At the r²SCANh level, cubic Lu2Ni2O7 (No. 227) shows a volume of 10.2 Å³/atom. At the a learned potential, on slabs that it relaxed and DFT didn't level, AlV2O4 (Fd-3m) shows a mean surface energy of the equilibrium shape, from slabs that a learned potential relaxed and DFT didn't of 2.07 J/m², a share of the equilibrium shape on its main form of face, from slabs that a learned potential relaxed and DFT didn't of 78 %, a flatness of the equilibrium shape, from slabs that a learned potential relaxed and DFT didn't of 1, an elongation of the equilibrium shape, from slabs that a learned potential relaxed and DFT didn't of 1 and a sphericity of the equilibrium shape, from slabs that a learned potential relaxed and DFT didn't of 0.96. At the r²SCAN+rVV10 level, Ti6ZnSb (P-6m2) shows a formation energy of -0.27 eV/atom. At the r2SCAN meta-GGA level, the (001) surface of monoclinic NaCoTiO4 (No. 11) (nonmagnetic calculation) shows a surface energy of 1.10 J/m2. At the r2SCAN meta-GGA level, monoclinic TlTa6S4 (No. 14) shows a formation energy of -0.76 eV/atom. At the r2SCAN meta-GGA level, Co2Pt3 (I4/mmm) shows a density of 16.98 g/cm³, a cohesive energy of 5.44 eV/atom and a states at Fermi level of 0.684 per eV per atom. According to r²SCAN+rVV10, orthorhombic PaCo (No. 63) has a formation energy of -0.19 eV/atom. At the r²SCAN+U level, triclinic Sr10CoFe4Mo5O30 (No. 2) shows a free energy of adsorbed OH of -0.41 eV, an overpotential of oxygen evolution of 1.20 V, a free energy of the step from OH to O of 0.92 eV and a distance from 1.6 eV of the free energy of the step from OH to O of 0.68 eV. According to r2SCAN meta-GGA, Ba3Mo2O6N2 (R-3m) has a volume of 17.1 Å³/atom. At the r²SCAN+U level, CeP2O7 (Pa-3) shows a bulk modulus of 102 GPa. At the r²SCANh level, monoclinic IrSiPo (No. 14) shows a theoretical band gap of 0.87 eV. At the r²SCANh level, monoclinic CsCa8Ga9Ta2Si6TeO42 (No. 5) shows a net magnetic moment of 0.00 μB/atom. At the r2SCAN meta-GGA level, the (100) surface of tetragonal Co4PtB3 (No. 140) shows a surface energy of 2.07 J/m2. According to HSE06+D3, PbF3 (P42/mcm) has a theoretical band gap of 3.48 eV. According to r2SCAN meta-GGA, the (103) surface of tetragonal tantalum pentoxide (No. 87) has a surface energy of 1.04 J/m2. According to r2SCAN meta-GGA, cubic TcBe4Si (No. 216) has a net magnetic moment of 0.00 μB/atom. According to r²SCAN+rVV10, monoclinic InAl2As3 (No. 9) has a volume of 24.3 Å³/atom. According to r2SCAN meta-GGA, orthorhombic Li2BiSbO6 (No. 17) has a net magnetic moment of 0.00 μB/atom. According to the study of doping limits (r²SCAN, against HSE06's band edges), hexagonal AuScO2 (No. 194) has a p-type doping limit above the valence-band top of -1.39 eV and a n-type doping limit below the conduction-band bottom of 1.93 eV. According to r2SCAN meta-GGA, trigonal TiAgB (No. 164) has a formation energy of -0.52 eV/atom. According to r²SCAN+rVV10, cubic CsVN2 (No. 227) has a formation energy of -1.03 eV/atom. According to PBE0, monoclinic SrCdB2O5 (No. 15) has a theoretical least direct gap of 5.84 eV, a density of 4.65 g/cm³ and an energy above competing phases of -6 meV/atom. At the r2SCAN meta-GGA level, the (041) surface of orthorhombic SmNi4Si (No. 65) (nonmagnetic calculation) shows a work function of 3.84 eV. At the r2SCAN meta-GGA level, the (013) surface of orthorhombic Tc2P (No. 62) shows a work function of 4.63 eV.